{"compound": "monoclinic ZrO2", "space_group": "No. 14", "system": "Pd_Zr center, N↑ − N↓ equivalent to 1 μB at q = -1 and 0 μB at q = -2, higher-lying local minimum at q = -1", "method": "r²SCAN", "remark": "such energies were too low in their lab check", "vertical emission energy for radiative capture of an electron by the defect in charge state -1 [eV]": 1.33, "vertical excitation energy from the defect level to the CBM, initial charge state -2 [eV]": 3.62}
{"compound": "GaN(000-1) surface with hydrogen adatoms", "system": "reaction SiH2Cl2(g) + H* → SiH2Cl* + HCl(g) (exchange with a surface group; the molecule's Cl atom bonds to the surface group's H atom, and the rest of the molecule stays on the surface) at a surface N atom, 0.75 ML H coverage, 1.05 nm² surface cell", "method": "RPBE//r²SCAN+rVV10", "remark": "not checked against measurements; the products lie above the transition state; the saddle covers only part of the step", "Ea from the adsorbed state [eV]": 0.10, "saddle-point energy relative to the separated reactants [eV]": -0.41, "overall barrier height, largest energy difference between any state and a later, higher one, counting desorption [eV]": 1.32}
{"compound": "amorphous ternary oxide containing gallium and zinc in a mole ratio of 5 to 1", "system": "O atom (bonded to 3 Ga; 2.84 Å from the defect) at an O vacancy with one H 2.0 Å away (charge -1; as H on metal; the missing O was bonded to 3 Ga; the metals nearest to the vacant site are Ga at 1.2 Å, Ga at 1.5 Å, Ga at 2.9 Å, Ga at 3.3 Å and Ga at 3.5 Å)", "method": "r²SCAN", "remark": "such values missed their lab check; a learned potential made the glass; metals trap two of the electrons; includes a lasting rearrangement of the glass", "¹⁷O NMR quadrupolar coupling parameter C_Q [MHz]": 5.78, "electric field gradient asymmetry parameter": 0.49}
{"compound": "Al", "space_group": "No. 225", "system": "aluminum diffusion via vacancies, diffusion of the material's own atoms", "method": "PBEsol on r²SCAN geometries", "diffusion activation energy at the equilibrium vacancy concentration [eV]": 1.33}
{"compound": "Hf", "space_group": "No. 194", "system": "solute In atoms", "method": "optB86b-vdW on r²SCAN geometries", "remark": "the same calculation in r2SCAN missed its lab check on differences between solutes", "equilibrium vacancy-mechanism diffusion activation energy Q, measured from its lowest-energy site [eV]": 3.15}
{"compound": "C substituting for O, with H added, near the a-Al2O3/a-InGa3Zn2O8 interface", "system": "a-InGa3Zn2O8 side of interface 1, d = 5.9 Å", "method": "HSE06", "remark": "one site in one model; includes a wider rearrangement of the stack; an unsure charge correction; the passivant doesn't stay bonded at the defect; its depth differs with its charge; not checked against measurements", "passivation energy with respect to molecular H2 for EF at midgap of amorphous InGa3Zn2O8 (exothermic < 0) [eV]": -1.53}
{"compound": "Nb4N3", "space_group": "No. 139", "system": "Ga_Nb center, lowest-energy inequivalent site", "method": "RPBE on r²SCAN geometries", "remark": "not checked against measurements", "Ga impurity formation energy, referenced to bulk Ga and bulk Nb [eV]": 2.53}
{"compound": "hydroxylated m-HfO2(-111) surface (OH coverage: 2.3 nm⁻² terminal, 2.3 nm⁻² bridging)", "system": "band of the bend of OH bonded to two Hf (the 2nd highest in wavenumber of 4 such; one mode per cell) at the reacting site after the step O-H* + Si(nPr)Cl3 → O-Si(nPr)Cl2* + HCl, in-plane cell area of 1.3 nm²", "method": "GGA-PBEsol", "remark": "such values missed their lab check in r2SCAN+rVV10; the product may have lower forms", "harmonic vibrational wavenumber ν̃ [1/cm]": 1027}
{"compound": "Mo(110) with 0.5 ML O in threefold hollows, (2×1)", "system": "band of the skeletal bend at N bonded to two C and two Mo (mixed with the antisymmetric Mo-N stretch of N bonded to two C and two Mo; the lower in wavenumber of 2 such; one mode per cell) at the reacting site after the step SiMe3(NMe2) → SiMe3* + NMe2*, in-plane cell area of 1.1 nm²", "method": "r²SCAN+rVV10", "remark": "the product may have lower forms", "proportion of the band due to the named motion [%]": 45}
{"compound": "the gas-phase protolysis ScCl3 + CH3SH → Sc(CH3S)Cl2 + HCl", "method": "collision-limit rate theory on ωB97M-V//ωB97X-D3(BJ)", "remark": "this method missed its lab check on rates; no saddle was found, and the real rate may be far lower", "log10 per-collision reaction probability (upper bound, 100 °C, high-pressure limit)": -10.7, "log10 per-collision reaction probability (upper bound, 200 °C, high-pressure limit)": -8.5, "log10 per-collision reaction probability (upper bound, 300 °C, high-pressure limit)": -7.1, "log10 per-collision reaction probability (upper bound, 400 °C, high-pressure limit)": -6.2}
{"compound": "amorphous In-Ga-Zn oxide (In:Ga:Zn = 1:3:6)", "system": "O atom (bonded to 1 In and 3 Zn; to 1 In and 2 Zn without the defect; 2.60 Å from the defect) at an O vacancy with one H 2.9 Å away (charge -1; as H on metal; the missing O was bonded to 1 Ga and 2 Zn; the metals nearest to the vacant site are Ga at 1.5 Å, Zn at 1.7 Å, Zn at 1.8 Å, Zn at 2.7 Å and Ga at 3.3 Å)", "method": "LAK on r²SCAN geometries", "remark": "such values missed their lab check; a learned potential made the glass; metals trap two of the electrons, and in HSE06 such forms are almost never as stable as charge +1", "¹⁷O NMR quadrupolar coupling parameter C_Q [MHz]": 2.18}
{"compound": "MoP(PF3)3 adsorbed on Mo/N-terminated β-Mo2N(001)", "method": "rev-vdW-DF2", "remark": "this method missed its lab check; some starts fell apart, so it may be short-lived", "ΔE_form (ref. Mo(s), HF(g), PH3(g), H2(g)) [eV]": -9.77}